First-principles data

Within r2SCAN+rVV10, an unsupported 8-cation-layer (011) slab cleaved from ferroelectric o-HfO2 (Pca21) (polar direction c, strained -1.5% along both in-plane directions, no surface passivation, sides designated by the polarization of the bulk-truncated slab) (remark: not checked against measurements; the film left that phase as it relaxed, and what it became depends on the search; the k-mesh can miss a band edge) is found to have an ionization energy at the positive polar face of 6.04 eV, an IE of the P⁻ face of 6.04 eV, a χ (P⁺ surface) of 1.76 eV, an electron affinity of the negative polar surface of 1.76 eV and a calculated E_gap (counting any surface states) of 4.28 eV.
a free-standing (100) film of 8 cation layers cut from polar orthorhombic (Pca21) ZrO2 (polar axis c, with 2 × (O replaced by 2 F) on each face per 26 Å² cell) was studied in HSE06 on r2SCAN+rVV10 geometries (remark: not checked against measurements; the k-mesh can miss a band edge), where its energy from the valence band maximum to the vacuum level (average of both surfaces) equals 10.32 eV, its electron affinity χ (two-surface average) equals 4.71 eV and its calculated E_gap (counting any surface states) equals 5.61 eV.